{"formula": "amorphous SiO₂ surface bearing 4.1 OH groups per nm²", "case": "reaction MoF6 → MoF5* + F* at a full inhibitor layer of bis(dimethylamino)dimethylsilane (bound by SiMe2(NMe2)2 + H* → SiC4H12N* + C2H7N; 2.1 per nm²), surface cell area 1.45 nm², p = 10 Pa", "xc": "transition-state theory on rev-vdW-DF2//r2SCAN+rVV10", "remark": "not checked against measurements; a product has no bond to the surface, and might desorb; one patch of a glass that a learned potential made; the product can fall back, so it assumes a further step that takes 1 s; the slab has a lower form; with estimated vibrations", "log10 of the net rate per site in s⁻¹, ignoring competing reactions (250 °C)": -14.4, "log10 of the net rate per site in s⁻¹, ignoring competing reactions (400 °C)": -11.3, "log10 of the net rate per site in s⁻¹, ignoring competing reactions (550 °C)": -10.0}
{"formula": "pristine W(110)", "case": "reaction [C2H3O2]* + MoO2Cl2 → Cl* + [C2H3O2]MoO2Cl* at a full inhibitor layer of acetic acid (bound by AcOH → C2H3O2* + ½ H2; 7.4 per nm²), less one molecule per cell,, surface cell area 1.48 nm², p = 10 Pa", "xc": "transition-state theory on r2SCAN+rVV10", "remark": "not checked against measurements; from a constrained structure, not a true saddle; the product can fall back, so it assumes a further step that takes 1 s; with estimated vibrations", "log10 of the net rate per site in s⁻¹, ignoring competing reactions (250 °C)": -12.2, "log10 of the net rate per site in s⁻¹, ignoring competing reactions (400 °C)": -12.2, "log10 of the net rate per site in s⁻¹, ignoring competing reactions (550 °C)": -12.5}
{"formula": "pristine Cu(111)", "case": "reaction MoCl5 → MoCl4* + Cl* at a full inhibitor layer of 3-hexyne (bound by hexyne → C6H9* + ½ H2; 2.7 per nm²), less one molecule per cell,, surface cell area 1.48 nm², p = 10 Pa", "xc": "transition-state theory on r2SCAN+rVV10", "remark": "not checked against measurements; an unconfirmed saddle; the inhibitors move aside, over an unknown barrier; the product can fall back, so it assumes a further step that takes 1 s; with estimated vibrations", "log10 of the net rate per site in s⁻¹, ignoring competing reactions (250 °C)": -1.5, "log10 of the net rate per site in s⁻¹, ignoring competing reactions (400 °C)": -1.1, "log10 of the net rate per site in s⁻¹, ignoring competing reactions (550 °C)": -0.8}
{"formula": "amorphous HfO₂ surface bearing 6.7 OH groups per nm²", "case": "reaction [C2H5O]* + HfCp(NMe2)3 → NMe2* + [C2H5O]Hf(C5H5)(NMe2)2 (HfCp(NMe2)3 = (cyclopentadienyl)tris(dimethylamido)hafnium) at a full inhibitor layer of ethanol (bound by EtOH + OH* → C2H5O* + H2O; 5.9 per nm²), surface cell area 1.19 nm², p = 10 Pa", "xc": "transition-state theory on optB88-vdW//r2SCAN+rVV10", "remark": "not checked against measurements; a higher saddle may lie on the way; from a constrained structure, not a true saddle; in the adsorbed product the ligand only bridges to the surface; one patch of a glass that a learned potential made; the constraint may raise the top; with estimated vibrations", "log10 of the net rate per site in s⁻¹, ignoring competing reactions (150 °C)": -33.9, "log10 of the net rate per site in s⁻¹, ignoring competing reactions (250 °C)": -28.8, "log10 of the net rate per site in s⁻¹, ignoring competing reactions (350 °C)": -25.3}
{"formula": "β-Si3N4(0001) with 6.0 OH and 6.0 NH per nm², carrying the product of Mo(CO)6 → Mo(CO)5* + CO", "case": "reaction Mo(CO)5* + H2 → Mo(CO)4(H2)* + CO, surface cell area 1.50 nm², p = 10 Pa", "xc": "transition-state theory on rev-vdW-DF2//r2SCAN+rVV10", "remark": "not checked against measurements; the ligand could probably leave far faster unaided; the slab has a lower form", "log10 of the net rate per site in s⁻¹, ignoring competing reactions (150 °C)": -8.3, "log10 of the net rate per site in s⁻¹, ignoring competing reactions (250 °C)": -5.5, "log10 of the net rate per site in s⁻¹, ignoring competing reactions (350 °C)": -3.5, "log10 of the net rate per site in s⁻¹, ignoring competing reactions (450 °C)": -2.1}
{"formula": "amorphous Al₂O₃ surface bearing 7.2 OH groups per nm²", "case": "reaction [C2H5O]* + MoO2Cl2 → Cl* + [C2H5O]MoO2Cl at a full inhibitor layer of ethanol (bound by EtOH + OH* → C2H5O* + H2O; 5.4 per nm²), surface cell area 1.11 nm², p = 10 Pa", "xc": "transition-state theory on optB88-vdW//r2SCAN+rVV10", "remark": "not checked against measurements; an unconfirmed saddle; one patch of a glass that a learned potential made; the separated products may be too high; the slab has a lower form; with estimated vibrations", "log10 of the net rate per site in s⁻¹, ignoring competing reactions (250 °C)": 4.1, "log10 of the net rate per site in s⁻¹, ignoring competing reactions (400 °C)": 3.4, "log10 of the net rate per site in s⁻¹, ignoring competing reactions (550 °C)": 2.7}
{"formula": "OH-covered Cu₂O(100) (5.6 bridging OH per nm²), a model for native Cu oxide", "case": "reaction Ru(C6H6)(chd) → C12H13Ru* + H* (by C-H scission, and then H2O leaves to the gas, taking the surface's OH with it; Ru(C6H6)(chd) = (benzene)(1,3-cyclohexadiene)ruthenium), surface cell area 1.43 nm², p = 10 Pa", "xc": "transition-state theory on HSE06-D3(BJ)//r2SCAN+rVV10", "remark": "r2SCAN+rVV10 missed its lab check on sticking probabilities; a lower path may exist; an upper limit", "log10 of the net rate per site in s⁻¹, ignoring competing reactions (150 °C)": -7.1, "log10 of the net rate per site in s⁻¹, ignoring competing reactions (250 °C)": -5.9, "log10 of the net rate per site in s⁻¹, ignoring competing reactions (350 °C)": -5.0, "log10 of the net rate per site in s⁻¹, ignoring competing reactions (450 °C)": -4.3}
{"formula": "pristine Ru(0001)", "case": "reaction OctPO3H2 → C8H18O3P* + H* (by C-H scission; OctPO3H2 = octylphosphonic acid), surface cell area 1.57 nm², p = 10 Pa", "xc": "transition-state theory on optB88-vdW//r2SCAN+rVV10", "remark": "r2SCAN+rVV10 missed its lab check on sticking probabilities; assumes that the H is carried off; crowded by its periodic images; with estimated vibrations", "log10 of the net rate per site in s⁻¹, ignoring competing reactions (150 °C)": 3.4, "log10 of the net rate per site in s⁻¹, ignoring competing reactions (250 °C)": 4.2, "log10 of the net rate per site in s⁻¹, ignoring competing reactions (350 °C)": 4.2, "log10 of the net rate per site in s⁻¹, ignoring competing reactions (450 °C)": 4.1}
{"formula": "pristine Mo(110)", "case": "reaction Mo(CO)6 → Mo(CO)5* + CO* at a full inhibitor layer of trimethylamine (bound by NMe3 → C3H8N* + ½ H2; 3.3 per nm²), less one molecule per cell,, surface cell area 1.54 nm², p = 10 Pa", "xc": "transition-state theory on optB88-vdW//r2SCAN+rVV10", "remark": "not checked against measurements; from a constrained structure, not a true saddle; the inhibitors move aside, over an unknown barrier; with estimated vibrations", "log10 of the net rate per site in s⁻¹, ignoring competing reactions (150 °C)": 4.2, "log10 of the net rate per site in s⁻¹, ignoring competing reactions (250 °C)": 4.2, "log10 of the net rate per site in s⁻¹, ignoring competing reactions (350 °C)": 4.1}
{"formula": "clean TiN (100) facet", "case": "reaction [C4H7O]* + MoCl5 → Cl* + [C4H7O]MoCl4* at a full inhibitor layer of butanal (bound by butanal → C4H7O* + ½ H2; 5.6 per nm²), less one molecule per cell,, surface cell area 1.78 nm², p = 10 Pa", "xc": "transition-state theory on r2SCAN+rVV10", "remark": "not checked against measurements; an upper limit; in the adsorbed product the ligand only bridges to the surface; its electronic state is in doubt; other bonds change too; the adsorbed precursor is ionized, so this holds only at about one per cell; with estimated vibrations", "log10 of the net rate per site in s⁻¹, ignoring competing reactions (250 °C)": 4.1, "log10 of the net rate per site in s⁻¹, ignoring competing reactions (400 °C)": 4.1, "log10 of the net rate per site in s⁻¹, ignoring competing reactions (550 °C)": 4.0}
{"formula": "hydroxylated monoclinic ZrO₂(-111) with 4.5 bridging OH nm⁻²", "case": "reaction C6H11* + H2O → C6H12O + H* at a full inhibitor layer of 3-hexyne (bound by hexyne + H* → C6H11*; 3.0 per nm²), surface cell area 1.33 nm², p = 10 Pa", "xc": "transition-state theory on rev-vdW-DF2//r2SCAN+rVV10", "remark": "r2SCAN+rVV10 missed its lab check on layers' densities and losses; a higher saddle may lie on the way; with estimated vibrations", "log10 of the net rate per site in s⁻¹, ignoring competing reactions (150 °C)": -18.2, "log10 of the net rate per site in s⁻¹, ignoring competing reactions (250 °C)": -14.4, "log10 of the net rate per site in s⁻¹, ignoring competing reactions (350 °C)": -12.0, "log10 of the net rate per site in s⁻¹, ignoring competing reactions (450 °C)": -10.2}
{"formula": "Si(100)-(2×1), with one NH2 and one H on each dimer, and every NH2 on the same side of the row", "case": "reaction aniline → NHPh* + H* (by N-H scission, opening one of the surface's Si-Si bonds), 1.18 nm² cell, gas at 10 Pa", "xc": "transition-state theory on rev-vdW-DF2//r2SCAN+rVV10", "remark": "this method missed its lab check on sticking probabilities; the product can fall back, so it assumes a further step that takes 1 s; the saddle covers only part of the step", "log10 of the net rate per site in s⁻¹, ignoring competing reactions (150 °C)": -8.6, "log10 of the net rate per site in s⁻¹, ignoring competing reactions (250 °C)": -8.0, "log10 of the net rate per site in s⁻¹, ignoring competing reactions (350 °C)": -8.9, "log10 of the net rate per site in s⁻¹, ignoring competing reactions (450 °C)": -9.5}